Computed values

orthorhombic CaH2, Ba at the Ca position (BaCa), 1 in every 8 substituted; PET-OMat-S (machine-learned potential); substitution energy E_sub 0.7 eV
tetragonal LaRu2P2 (I4/mmm, #139), Cu at the Ru position (CuRu), 1 in every 10 substituted; GGA-PBE (remark: doubtful: it includes the strain energy of another functional's geometry); substitution energy E_sub 1.5 eV
rhombohedral Ga4P2AsSb (R3m, #160), Se at the As position (SeAs), 1 in every 4 substituted; GGA-PBE (remark: doubtful: it includes the strain energy of another functional's geometry); substitution energy E_sub 0.1 eV
trigonal Sn3S5Se (P3m1, #156), Cl at the S position (ClS) (site 5 of 5), 1 in every 20 substituted; r2SCAN+rVV10 (remark: doubtful: it includes the strain energy of another functional's geometry); substitution energy E_sub -0.1 eV
hexagonal MoAl5 (P6322, #182), Si at the Al position (SiAl) (site 2 of 3), 1 in every 30 substituted; SCAN (remark: doubtful: it includes the strain energy of another functional's geometry); substitution energy E_sub 0.7 eV
trigonal WZrSeTe3 (P3m1, #156), Nb at the Zr position (NbZr), 1 in every 4 substituted; optB88-vdW (remark: doubtful: it includes the strain energy of another functional's geometry); substitution energy E_sub 1.3 eV
tetragonal CaPbMo2O8 (I-4, #82), Ta at the Mo position (TaMo) (site 1 of 2), 1 in every 4 substituted; r2SCAN+rVV10; substitution energy E_sub -0.9 eV
cubic SiC2N4 (Pn-3m, #224), Al at the C position (AlC), 1 in every 8 substituted; r2SCAN+D4 (remark: doubtful: it includes the strain energy of another functional's geometry); substitution energy E_sub 2.4 eV
tetragonal Hf8N5 (P-4m2, #115), C at the N position (CN) (site 3 of 4), 1 in every 10 substituted; r²SCAN; substitution energy E_sub 1.6 eV
2H-ZnS, P at the S position (PS), 1 in every 18 substituted; revPBE; substitution energy E_sub 2.5 eV
GaAlN2 (Pmc21), Sn substituting for Ga, 1 in 8; GGA-PBEsol; substitution energy E_sub 3.3 eV
ZrSSe, Sb substituting for S in a sheet, 1 in 12; SCAN (remark: doubtful: it includes the strain energy of another functional's geometry); substitution energy E_sub 3.5 eV
orthorhombic LiTi2O4 (Imm2, #44), N at the O position (NO) (site 3 of 4), 1 in every 20 substituted; GGA-PBEsol; substitution energy E_sub 2.6 eV
demicheleite-(I) (BiSI) (Pnma, #62), Pb at the Bi position (PbBi), 1 in every 8 substituted; MACE-MPA-0+D3(BJ) (machine-learned potential); substitution energy E_sub 0.1 eV
L12 AuAg3 (Pm-3m), Zn substituting for Au, 1 in 8; MACE-MPA-0 (machine-learned potential); substitution energy E_sub 0.1 eV
Cd3Zn3S4Se2 (P3m1), As substituting for S (site 1 of 4), 1 in 12; PBE+D3(BJ) (remark: doubtful: it includes the strain energy of another functional's geometry); substitution energy E_sub 2.6 eV